* Si, Te_Si-Sn_Si associate, total spin moment of 0 μB in the +2 charge state and 1 μB in the +1 charge state: hybrid DFT (HSE06) (+2/+1) charge transition level above the VBM 0.77 eV, (+2/+1) charge transition level below the CBM 0.37 eV
* cubic In₂O₃, N_O-Ga_In associate, charge 0, spin 1/2, on the In site with 6 O at a mean 2.19 Å, about C1 symmetry, nucleus: In with 5 O at 2.15 to 2.23 Å and 1 N at 2.18 Å, 2.18 Å from the atom with the most spin: DD-PBE0 on HSE06 geometries net spin within the atom's Voronoi cell -0.007 electrons
* Ga-Zn-O in the amorphous phase (Ga:Zn at. ratio 1:1), Zn atom (bonded to 4 O; to 5 O without the defect; 2.35 Å from the defect) at interstitial H (charge +1; as a hydroxyl; nearest metals Zn at 2.3 Å, Zn at 2.4 Å, Zn at 2.4 Å, Zn at 2.6 Å and Ga at 3.6 Å): DFT (r2SCAN) (remark: not checked against measurements; a learned potential made the glass; without the cell's charged background, about 0.2 eV higher per unit of positive charge; with the core hole its sign may differ) Zn 1s XPS binding energy shift (initial-state approximation) referenced to the mean of all Zn sites in the defect-free film 0.10 eV, ΔEB(Zn 1s, initial state) with respect to the same site in the defect-free cell 0.07 eV
* reaction CoCp(CO)2* → CoCp(CO)* + CO* on Co/Si-terminated CoSi(100) precovered with 6.4 Cl per nm², supercell area of 1.56 nm²: rev-vdW-DF2 (remark: this method missed its lab check on clean surfaces' barriers; the barrier may be too high, as the path starts above the reactants' lowest state; any barrier to entering the layer is left out) transition-state level on the energy profile, with the gas-phase reactant as zero -0.36 eV
* uncoated TiN(100) substrate, ordered monolayer of the amine C4H11N (R-NH2 → RNH2*, R = butyl), 4.48 molecules/nm², 2 per cell: BEEF-vdW on rev-vdW-DF2 geometries (remark: this kind of calculation missed its lab check; such changes were mostly too negative; its size may be too small, as electrons can leak through the layer) work function difference (coated minus uncoated) -1.07 eV
* AlN(10-10), with one NH2 on each top Al and one H on each top N, band of the scissor of NH2 bonded to Al (the lower in wavenumber of 2 such; 2 modes per cell) at the reacting site after the step N-H* + N-Hf(NH2)3* → (N)2Hf(NH2)2* + NH3 (earlier: HfCl4 binds at N-H and loses Cl as HCl, then NH3 replaces the grafted group's Cl with NH2, releasing HCl (three times)), 0.9 nm² cell: rev-vdW-DF2 (remark: the product may have lower forms) intensity-weighted ⟨ν̃_harm⟩ 1463 cm^-1
* monoclinic O₂Zr, Y_Zr-Ti_Zr associate, charge 0, spin 1/2, about C1 symmetry, nucleus: Zr with 7 O at 2.01 to 2.35 Å, 2.19 Å from the atom with the most spin: PBEsol on HSE06 geometries (remark: a lower, rearranged state exists; the isotropic part lacks core polarization) ⁹¹Zr anisotropic hyperfine coupling constant b (A∥ = a + 2b) -0.73 MHz
* Ge at the (11-22)[1-100] symmetric tilt grain boundary in hcp Ru, one solute atom per 0.95 nm²: DFT (r2SCAN) (remark: this method missed its lab check) segregation energy at the preferred site with respect to the substitutional position in bulk Ru (negative = exothermic) -0.36 eV
* reaction Al(CH3CH(CH2)CH3)2* + ZrCpCl3* → Al(CH3CH(CH2)CH3)2Cl* + ZrCpCl2* on Al-terminated D023-ZrAl3(110): harmonic transition-state theory on r²SCAN+rVV10//rev-vdW-DF2 (remark: the same calculation in rev-vdW-DF2 missed its lab check on barriers; only an estimate, as no saddle converged) log₁₀(k1/s⁻¹), forward step, per site with θ = 1 for each adsorbed reactant, T = 200 °C 9.1, log₁₀(k1/s⁻¹), forward step, per site with θ = 1 for each adsorbed reactant, T = 300 °C 9.7, log₁₀(k1/s⁻¹), forward step, per site with θ = 1 for each adsorbed reactant, T = 400 °C 10.2, 300 °C reverse rate constant per site at unit coverages, log10(k/s⁻¹) 6.3
* a bilayer of GaSe-type GaInSe2 (Se-In-Ga-Se from the bottom) on SnSe2 in AbC BccB stacking, sites lettered from the bottom, anions in capitals, strained to a common lattice: HSE06-D3(BJ) on r²SCAN+rVV10 geometries (remark: not checked against measurements) potential step (top vacuum minus bottom vacuum) 309.8 mV
* the aqueous oxidation of the Si-Ge bond of Si(GeH3)3-GeH3 (a cluster model of SiGe) by H2SO5, 3 further explicit waters, etchant at 1 mol/L, its parts already together, one-step oxidation: ωB97M-V/SMD//B3LYP-D4 (remark: this method missed its lab check) electronic energy of the pre-reaction complex with respect to the separated reactants -26.5 kJ/mol, electronic energy of the exit-channel complex relative to the separated-reactant asymptote -451.4 kJ/mol
* In-Zn-O in the amorphous phase (In:Zn at. ratio 1:5), Zn atom (neighbours O at 1.94, 2.01 and 2.04 Å; H at 1.66 Å; nearest metal Zn at 2.73 Å; 1.66 Å from the defect) at an O vacancy holding two H (charge 0; as two H on metals; the missing O was bonded to 4 Zn; nearest metals Zn at 1.9 Å, Zn at 1.9 Å, Zn at 2.3 Å, Zn at 2.4 Å and Zn at 3.1 Å): HSE06 ΔSCF on r²SCAN geometries (remark: not checked against measurements; a learned potential made the glass) Zn 2p XPS binding energy shift vs. the mean over Zn atoms in the defect-free film 0.44 eV
* Mg diffusion along the Σ5 (001) twist grain boundary in fcc Cu: DFT (PBEsol) (remark: the same calculation in r2SCAN missed its lab check; may depend on the cell's width) Em of the Mg–vacancy complex on Cu sites, ∥ [310] 0.65 eV, Em of the Mg–vacancy complex on Cu sites, ∥ [1̄30] 0.89 eV
* Mo(110) with one threefold-site O atom per two top-layer Mo atoms (2×1 periodicity), Hf atom (in C12H27HfO3; bonded to 3 O, and to 2 O of the surface) of reacted Hf(OtBu)4 (split into C12H27HfO3 (on O) and C4H9O (on Mo)), θ = 0.55 nm⁻²: r²SCAN ΔSCF on r²SCAN+rVV10 geometries (remark: not checked against measurements; other products may be lower; less sure for a transition metal in a compound) core-level Hf 4f7/2 binding-energy shift (relative to Hf bonded to 4 O in gaseous Hf(OtBu)4, after adding the adsorbate-free surface's work function) -0.03 eV, initial-state part of the Hf 4f7/2 shift (relative to Hf bonded to 4 O in gaseous Hf(OtBu)4, after adding the adsorbate-free surface's work function) 1.77 eV, final-state (screening) part of the Hf 4f7/2 shift (relative to Hf bonded to 4 O in gaseous Hf(OtBu)4, after adding the adsorbate-free surface's work function) -1.80 eV
* Al₀.₂₅Ga₀.₇₅N capped with Si₃N₄ on its polar surfaces, N atom (bonded to 2 Si at 1.62 to 1.69 Å with an angle of 117°; 2.4 Å from the defect's centre; 3.9 Å into the amorphous Si3N4 from the interface at the N face (000-1) of Al0.25Ga0.75N) at interstitial H (charge -1; 5.4 Å into the amorphous Si3N4 from the interface at the N face (000-1) of Al0.25Ga0.75N) in a stack: PBEsol ΔSCF on HSE06 geometries (remark: atoms' shifts narrowly missed their lab check; one small model of the interface; includes a wider rearrangement of the stack) N 1s core-level shift relative to the same atom in the defect-free structure -2.07 eV, initial-state component of the N 1s CLS vs. the same atom in the defect-free cell -2.03 eV, final-state term of ΔEB(N 1s) relative to the same atom in the defect-free model -0.04 eV
* solid Dy(C10H10F7O2)3(phen) (C10H10F7O2 has SMILES CC(C)(C)C(=O)C=C([O-])C(F)(F)C(F)(F)C(F)(F)F), molecular solid, P21/c, 4 f.u. per primitive cell: rev-vdW-DF2 (remark: this method missed its lab check on differences between like compounds; this functional's sublimation energies depend on the pseudopotentials) static energy of sublimation ΔE_sub, phonons and molecular vibrations excluded 197.1 kJ/mol, sublimation enthalpy at 298 K from the static energy with a −2RT correction 192.2 kJ/mol, negative of the intermolecular contribution to the lattice energy (−U_inter) 220.9 kJ/mol, negative of the intramolecular strain energy in the crystal -23.7 kJ/mol
* monoclinic HfO2 (P21/c), N on O's site next to Y on Hf's site, charge +3, spin 1/2, on the O site with 3 Hf at a mean 2.08 Å, about C1 symmetry, nucleus: O with 4 Hf at 2.12 to 2.26 Å, 2.53 Å from the atom with the most spin: hybrid DFT (HSE06) principal component of A(¹⁷O) with the smallest absolute value -6.29 MHz, intermediate-magnitude principal value of the ¹⁷O hyperfine tensor -6.35 MHz, largest-magnitude principal value of the ¹⁷O hyperfine tensor -16.0 MHz, core-polarisation term of the isotropic ¹⁷O HFCC 2.27 MHz
* In-Zn-O in the amorphous phase (In:Zn at. ratio 1:1), Zn atom (bonded to 4 O; 2.62 Å from the defect) at interstitial H (charge -1; as a hydroxyl; nearest metals Zn at 2.5 Å, Zn at 2.6 Å, Zn at 2.7 Å, In at 2.9 Å and Zn at 3.2 Å): DFT (r2SCAN) (remark: not checked against measurements; a learned potential made the glass; it may ionize in a larger cell; metals trap two of the electrons, and in HSE06 such forms are almost never as stable as charge +1; without the cell's charged background, about 0.2 eV higher per unit of positive charge; with the core hole its sign may differ) Zn 1s XPS binding energy shift (initial-state approximation) referenced to the mean of all Zn sites in the defect-free film -0.05 eV, ΔEB(Zn 1s, initial state) with respect to the same site in the defect-free cell -0.49 eV
* aluminum arsenide (AlAs), point defect Al_As, total spin moment of 0 μB in the +4 charge state and 1 μB in the +3 charge state: hybrid DFT (HSE06) (remark: one charge is never the lowest (negative U); such energies were too low in their lab check) vertical photoluminescence energy for electron capture at charge +4 1.42 eV, vertical valence-band-to-defect transition energy, initial charge +4 0.67 eV
* α-cristobalite SiO₂(101) surface with 4.9 single silanol groups per nm², surface O atom (bonded to Si, and to Sr of the adsorbate; 0.3 Å below the adsorbate-free surface's top heavy atom) beside reacted Sr(C5Me5)2 (split into C10H15Sr (on O) and C10H16 (with H from the slab, with no bond to the surface)), θ = 0.61 nm⁻²: r²SCAN ΔSCF on r²SCAN+rVV10 geometries (remark: its lab check passed, but had no case like this; other products may be lower) O 1s binding energy (referenced to the vacuum level of the adsorbate-free surface, calibrated to one measured line) 535.06 eV, O 1s core-level shift with respect to the substrate line -2.91 eV, initial-state contribution to the O 1s core-level shift relative to the substrate peak -2.29 eV, final-state contribution to the O 1s core-level shift relative to the substrate peak -0.62 eV
* interstitial O in amorphous Ga-Zn oxide (Ga:Zn = 1:2), at a site where it rests at charge 0 as a peroxide ion, with O bonded to Zn at 1.97 Å, Ga at 2.21 Å, Zn at 2.24 Å, and O bonded to Zn at 1.93 Å, Zn at 2.00 Å: hybrid DFT (HSE06) (remark: a learned potential made the glass; not checked against measurements, and a related check on crystals missed; a single hole may be bound too weakly; one site in one model; includes a lasting rearrangement of the glass; a lower form of another sort isn't counted) effective correlation energy U -1.61 eV
* O vacancy with added NH near the a-HfO₂/a-Al₂O₃ interface, z = 0.1 Å into amorphous Al₂O₃, with z = 0 at interface 1: DFT (r2SCAN) (remark: one site in one model; shallow levels aren't counted; the passivant doesn't stay bonded at the defect; includes a wider rearrangement of the stack; a more oxidized form may be more stable; its depth differs with its charge) stable charge state at the a-HfO₂ VBM 6 e, most stable charge state when EF lies at the CBM of a-HfO₂ -2 e
* acetic acid on the clean InAs(110) surface, adsorbed without dissociation, 0.64/nm²: r²SCAN+rVV10 E_def(surface) 0.07 eV, adsorbate preparation energy 0.09 eV, ΔE_int of the deformed adsorbate and slab -1.19 eV, nonlocal dispersion component of E_ads -0.22 eV
* F⁻-mediated splitting of TaO(OH)₂-OTaO(OH)₂ (Ta₂O₅ model cluster) at its Ta–O bond under aqueous conditions, 6 additional explicit waters, etchant concentration 1 mol/L, via initial coordination of the entering group to the metal: ωB97M-V/SMD//B3LYP-D4 (remark: this method missed its lab check; the metal has fewer neighbors than in many solids, so may react far more easily than its film; the metal may hold too few waters; ωB97M-V's barriers on metals are below measured ones; forms with a further bridge, which can be much lower, were left out) largest free energy barrier at 25 °C measured from the reactants or any preceding minimum 56.0 kJ/mol, log10(k_Eyring/s⁻¹) per bond at 25 °C with 1 mol/L etchant 3.0